First-principles data

Formula; Space group; Theory; Volume [Å³ per atom]
vacancy-ordered double perovskite Rb2SnBr6; Fm-3m; PBE0; 35.7